Rb2AgBrCl3 (Amm2) was studied in hybrid DFT (HSE06), where its theoretical energy gap equals 1.53 eV. Within DFT (r2SCAN), orthorhombic AuScO3 (Cmmm, no. 65) is found to have an energy separation between the two highest valence bands of 0.54 eV. Mg5ZnSn (P4/mmm) was studied in DFT (r2SCAN), where its mean Bader basin volume V_Bader of Mg equals 8.7 Å^3, its mean Bader basin volume V_Bader of Zn equals 52.9 Å^3 and its mean Bader basin volume V_Bader of Sn equals 55.8 Å^3. Within DFT (r2SCAN), orthorhombic MgRhAuZn (Pmmm, no. 47) (remark: metallic, and in good metals electrons carry most of the heat) is found to have a B/G of 2.28, a longitudinal sound velocity of 4.52 km/s, a S-wave velocity VS of 2.38 km/s, an average speed of sound of 2.66 km/s, a characteristic Debye temperature Θ of 321 K and a minimum lattice thermal conductivity κ_min of 0.85 W/(m K). Mg2Ni3Sn3 (P63/mcm) was studied in DFT (r2SCAN), where its imaginary part of the interband dielectric function at 0.5 eV equals 76, its imaginary part of the interband dielectric function at 0.75 eV equals 50, its imaginary part of the interband dielectric function at 1 eV equals 39, its imaginary part of the interband dielectric function at 1.25 eV equals 23, its imaginary part of the interband dielectric function at 1.5 eV equals 18 and its imaginary part of the interband dielectric function at 2 eV equals 26. Within DFT (r2SCAN), CaAl2F8 (C2/c) is found to have a G-modulus of 25.9 GPa, a Young's modulus of elasticity of 65.9 GPa, a lateral contraction ratio ν of 0.27, a crystal density of 3.03 g/cm³, a bulk modulus under hydrostatic loading of 31.6 GPa and an A^U of 3.7. monoclinic Mg4Zn3Sb2O12 (C2/c, no. 15) was studied in DFT (r2SCAN), where its stiffness matrix element C46 equals 6.2 GPa. Within DFT (r2SCAN), Sr2Ni5Zn5 (Pmmm) is found to have a volume-normalized absorption cross section of a small nanosphere in water (400–700 nm) of 23 μm²/μm³ and a volume-normalized absorption cross section of a small nanosphere in water (700–1350 nm) of 4.7 μm²/μm³. orthorhombic NiCu3 (Cmmm, no. 65) was studied in DFT (r2SCAN) (remark: metallic, and in good metals electrons carry most of the heat), where its electronic thermal conductivity from the Wiedemann–Franz law at 300 K equals 260 W/(m K), its B/G equals 2.76, its longitudinal sound velocity equals 5.37 km/s, its S-wave velocity VS equals 2.66 km/s, its average speed of sound equals 2.98 km/s, its characteristic Debye temperature Θ equals 398 K and its minimum lattice thermal conductivity κ_min equals 1.2 W/(m K). Within DFT (r2SCAN), orthorhombic DyIr2B2 (Fddd, no. 70) is found to have a stiffness matrix element C11 of 229 GPa, a stiffness matrix element C12 of 169 GPa, a stiffness matrix element C13 of 218 GPa, a stiffness matrix element C22 of 353 GPa, a stiffness matrix element C23 of 145 GPa and a stiffness matrix element C33 of 267 GPa. Within DFT (r2SCAN), tetragonal TiNbMnFe (P4mm, no. 99) is found to have a volume-normalized absorption cross section of a small nanosphere in water (400–700 nm) of 7.6 μm²/μm³ and a volume-normalized absorption cross section of a small nanosphere in water (700–1350 nm) of 3.2 μm²/μm³. orthorhombic CuInO(PO4) (Pnma, no. 62) was studied in DFT (r2SCAN), where its mean Bader basin volume V_Bader of Cu equals 10.2 Å^3, its mean Bader basin volume V_Bader of In equals 11.8 Å^3, its mean Bader basin volume V_Bader of P equals 2.8 Å^3 and its mean Bader basin volume V_Bader of O equals 14.0 Å^3.